First-principles data

[DFT-r2SCAN] CrMnGaN (P-3m1): chromium 3d occupation number per atom = 4.8, occupied Cr 3d band centre relative to EF = -2.75 eV, manganese 3d occupation number per atom = 5.5, occupied Mn 3d band centre relative to EF = -3.28 eV, gallium 4s occupation number per atom = 1.1, occupied Ga 4s band centre relative to EF = -7.07 eV
[DFT-r2SCAN] ZrMg2S4 (P4122): zirconium 4d occupation number per atom = 2.5, sulfur 3p occupation number per atom = 5.1, occupied S 3p band centre relative to the VBM = -1.87 eV
[DFT-r2SCAN] Ga4CuPdY2 (Amm2): yttrium 4d occupation number per atom = 2.1, occupied Y 4d band centre relative to EF = -2.59 eV, palladium 4d occupation number per atom = 9.2, occupied Pd 4d band centre relative to EF = -3.71 eV, copper 3d occupation number per atom = 9.7, occupied Cu 3d band centre relative to EF = -3.50 eV
[DFT-r2SCAN] InPtPd (C2/m): indium 5p occupation number per atom = 2.0, occupied In 5p band centre relative to EF = -4.21 eV
[DFT-r2SCAN] In9Pd2Ba (P6/mmm): indium 5p occupation number per atom = 2.0, occupied In 5p band centre relative to EF = -3.48 eV
[DFT-r2SCAN] Mn12Gd (Imm2): gadolinium 5d occupation number per atom = 2.5, occupied Gd 5d band centre relative to EF = -2.23 eV, gadolinium 4f occupation number per atom = 7.0, occupied Gd 4f band centre relative to EF = -5.38 eV, manganese 3d occupation number per atom = 5.6, occupied Mn 3d band centre relative to EF = -3.38 eV
[DFT-r2SCAN] Pd3ScSr2As4 (P-4m2): scandium 3d occupation number per atom = 1.9, occupied Sc 3d band centre relative to EF = -2.07 eV, palladium 4d occupation number per atom = 9.3, occupied Pd 4d band centre relative to EF = -3.27 eV, arsenic 4s occupation number per atom = 1.7, occupied As 4s band centre relative to EF = -11.17 eV
[DFT-r2SCAN] Sc3Ag8 (C2/m): scandium 3d occupation number per atom = 1.9, occupied Sc 3d band centre relative to EF = -2.11 eV, silver 4d occupation number per atom = 9.8, occupied Ag 4d band centre relative to EF = -5.25 eV
[DFT-r2SCAN] SnIn2Ba2 (C2/m): tin 5s occupation number per atom = 1.4, occupied Sn 5s band centre relative to EF = -7.41 eV, tin 5p occupation number per atom = 3.3, occupied Sn 5p band centre relative to EF = -2.09 eV
[DFT-r2SCAN] Cu3LiRb4F12 (I4/mmm): rubidium 4p occupation number per atom = 6.0, occupied Rb 4p band centre relative to the VBM = -8.29 eV, copper 3d occupation number per atom = 9.0, occupied Cu 3d band centre relative to the VBM = -2.82 eV, fluorine 2p occupation number per atom = 5.7, occupied F 2p band centre relative to the VBM = -3.30 eV
[DFT-r2SCAN] La5Co2Zn (I4/mcm): lanthanum 5d occupation number per atom = 2.4, occupied La 5d band centre relative to EF = -1.46 eV, lanthanum 4f occupation number per atom = 0.2, occupied La 4f band centre relative to EF = -1.02 eV, cobalt 3d occupation number per atom = 7.8, occupied Co 3d band centre relative to EF = -1.72 eV
[DFT-r2SCAN] ZrSnSb (P4/nmm): zirconium 4d occupation number per atom = 3.2, occupied Zr 4d band centre relative to EF = -1.83 eV, tin 5s occupation number per atom = 1.3, occupied Sn 5s band centre relative to EF = -7.64 eV, tin 5p occupation number per atom = 2.7, antimony 5s occupation number per atom = 1.6
[r²SCAN+rVV10] Tb5C2Br9 (P21/c): terbium 5d occupation number per atom = 1.9, carbon 2p occupation number per atom = 3.2, bromine 4p occupation number per atom = 5.3, occupied Br 4p band centre relative to the VBM = -3.68 eV
[r²SCAN+rVV10] Pb2Cs2Se3 (C2/c): cesium 5p occupation number per atom = 6.0, occupied Cs 5p band centre relative to the VBM = -8.67 eV, lead 6s occupation number per atom = 1.9, occupied Pb 6s band centre relative to the VBM = -7.51 eV, lead 6p occupation number per atom = 1.8, selenium 4p occupation number per atom = 4.8
[r²SCAN+U] MoLaBa2O6 (C2/m): molybdenum 4d occupation number per atom = 3.4, occupied Mo 4d band centre relative to the VBM = -4.66 eV, oxygen 2p occupation number per atom = 4.9, occupied O 2p band centre relative to the VBM = -3.18 eV
[DFT-r2SCAN] CuCa2Ge (P21/m): copper 3d occupation number per atom = 9.8, occupied Cu 3d band centre relative to EF = -2.99 eV, germanium 4s occupation number per atom = 1.7, occupied Ge 4s band centre relative to EF = -8.29 eV, germanium 4p occupation number per atom = 4.2, occupied Ge 4p band centre relative to EF = -1.95 eV
[DFT-r2SCAN] Cu3Au4Al (I4/mmm): copper 3d occupation number per atom = 9.8, occupied Cu 3d band centre relative to EF = -2.63 eV, gold 5d occupation number per atom = 9.7, occupied Au 5d band centre relative to EF = -5.15 eV, aluminum 3p occupation number per atom = 2.6, occupied Al 3p band centre relative to EF = -4.56 eV
[r²SCAN+U] Pt2CuK2O6 (C2/m): oxygen 2p occupation number per atom = 5.0, occupied O 2p band centre relative to the VBM = -3.51 eV
[DFT-r2SCAN] VMoAs4 (Cm): vanadium 3d occupation number per atom = 4.0, occupied V 3d band centre relative to EF = -2.12 eV, molybdenum 4d occupation number per atom = 5.4, occupied Mo 4d band centre relative to EF = -3.15 eV, arsenic 4s occupation number per atom = 1.6, occupied As 4s band centre relative to EF = -11.53 eV
[DFT-r2SCAN] CuPtMgY (F-43m): yttrium 4d occupation number per atom = 2.5, occupied Y 4d band centre relative to EF = -2.63 eV, platinum 5d occupation number per atom = 9.2, occupied Pt 5d band centre relative to EF = -3.35 eV, copper 3d occupation number per atom = 9.8, occupied Cu 3d band centre relative to EF = -3.01 eV
[r²SCAN+U] barium nickel tetrafluoride (BaNiF4) (Cmc21): barium 5p occupation number per atom = 5.9, occupied Ba 5p band centre relative to the VBM = -9.55 eV, nickel 3d occupation number per atom = 8.1, occupied Ni 3d band centre relative to the VBM = -1.62 eV, fluorine 2p occupation number per atom = 5.8, occupied F 2p band centre relative to the VBM = -2.58 eV
[r²SCAN+U+rVV10] kremersite ((NH4)2FeCl5·H2O): oxygen 2p occupation number per atom = 5.0, occupied O 2p band centre relative to the VBM = -5.00 eV, chlorine 3p occupation number per atom = 5.6, occupied Cl 3p band centre relative to the VBM = -1.51 eV
[DFT-r2SCAN] Rh2BaP2 (C2/c): barium 5p occupation number per atom = 6.0, occupied Ba 5p band centre relative to EF = -13.60 eV, rhodium 4d occupation number per atom = 8.4, occupied Rh 4d band centre relative to EF = -3.30 eV, phosphorus 3p occupation number per atom = 3.7, occupied P 3p band centre relative to EF = -4.33 eV
[DFT-r2SCAN] La3O2Se2 (C2/m): lanthanum 5d occupation number per atom = 1.5, occupied La 5d band centre relative to EF = -4.40 eV, lanthanum 4f occupation number per atom = 0.2, occupied La 4f band centre relative to EF = -3.94 eV, oxygen 2p occupation number per atom = 4.7, occupied O 2p band centre relative to EF = -5.25 eV